DFT results

* K2TlTaSe4 in I-42m, -3.6% biaxial strain in the (001) plane: PET-OMat-S (machine-learned potential) energy relative to the unstrained cell 10.31 meV/atom, mean in-plane stress, positive in tension -1.460 GPa
* TiAlCo2 in P4/mmm: AM05 (remark: doubtful: it includes the strain energy of another functional's geometry) energy of mixing from TiCo and AlCo in the Pm-3m structure -59.56 meV/atom
* Sc2InYN4 in C2/m: DFT (LDA) hole mass (harmonic mean over directions) 0.528 m_e
* ZrSSe in P3m1, at 1.5 GPa: HSE06+D3(BJ) theoretical band gap 1.16 eV; vs observed: ZrSSe (P-3m1): band gap = 1.46 eV (single crystal, n-type, approximate)
* Ag2ZnPbTe4 in I-42m, at 3 GPa: optPBE-vdW volume 32.1 Å³/atom
* SrCoO6I in P312: DFT-HSE06 theoretical smallest direct gap 4.403 eV
* Ba2ScAuO4 in P4/mmm: SCAN+rVV10 hole mass (harmonic mean over directions) 0.941 m_e
* AgZn2I5 in P1, at 3 GPa: DFT-PBEsol static dielectric constant 9.5
* Mn2Fe3 in Fmmm, at 3 GPa: MEAM (force field) volume 11.7 Å³/atom
* Rb3TeF in Pm-3m, +2% biaxial strain in the (001) plane: DFT-HSE06 (remark: without LO-TO splitting) highest zone-center phonon frequency 189 cm-1
* VTiCN in P4/nmm: MACE-MPA-0 (machine-learned potential) bulk modulus 209 GPa
* RbNaAl2Si2 in P4mm: DFT (LDA) theoretical band gap 0.00 eV